r2SCAN+rVV10 gives Sn3SbTe2 (Immm) a width of the photon-energy interval showing hyperbolic behaviour of 0.13 eV, a metric chroma (C*) of 3, a CIE 1976 lightness (L*) of 89, a red–green coordinate a* of 1, a yellowness (b*) of -2 and a smallest principal value of ħω_p of 4.46 eV.

r²SCAN predicts that ordered Na0.5Li0.5Au2 (F-43m) has a width of the photon-energy interval showing hyperbolic behaviour of 0.00 eV, a metric chroma (C*) of 16, a CIE 1976 lightness (L*) of 79, a red–green coordinate a* of 16, a yellowness (b*) of 0.0 and a smallest principal value of ħω_p of 5.92 eV.

r²SCAN predicts that Sn4As2Te (R-3m) has a width of the photon-energy interval showing hyperbolic behaviour of 0.00 eV, a metric chroma (C*) of 2, a CIE 1976 lightness (L*) of 90, a red–green coordinate a* of 1, a yellowness (b*) of -1 and a smallest principal value of ħω_p of 3.20 eV.

r²SCAN predicts that ZnNi4O6 (Cmcm) has a width of the photon-energy interval showing hyperbolic behaviour of 0.00 eV, a metric chroma (C*) of 7, a CIE 1976 lightness (L*) of 61, a red–green coordinate a* of -4, a yellowness (b*) of -5 and a fraction of incident solar radiation absorbed by a flat surface of 67 %.

r2SCAN+rVV10 predicts that Bi2Sn2MgY2Li (P-4m2) has a width of the photon-energy interval showing hyperbolic behaviour of 0.25 eV, a metric chroma (C*) of 5, a CIE 1976 lightness (L*) of 71, a red–green coordinate a* of 4, a yellowness (b*) of -4 and a smallest principal value of ħω_p of 1.00 eV.

r²SCAN gives Hf2Zr3N4 (P-3m1) a width of the photon-energy interval showing hyperbolic behaviour of 0.00 eV, a metric chroma (C*) of 12, a CIE 1976 lightness (L*) of 78, a red–green coordinate a* of 2, a yellowness (b*) of 11 and a smallest principal value of ħω_p of 3.71 eV.

r²SCAN gives AlAuMg (P4/nmm) a width of the photon-energy interval showing hyperbolic behaviour of 0.00 eV, a metric chroma (C*) of 11, a CIE 1976 lightness (L*) of 83, a red–green coordinate a* of 9, a yellowness (b*) of 5 and a smallest principal value of ħω_p of 5.42 eV.

r²SCAN predicts that Hf3ScN (Pmn2_1) has a width of the photon-energy interval showing hyperbolic behaviour of 0.00 eV, a metric chroma (C*) of 1, a CIE 1976 lightness (L*) of 75, a red–green coordinate a* of 0.00, a yellowness (b*) of -1 and a smallest principal value of ħω_p of 1.49 eV.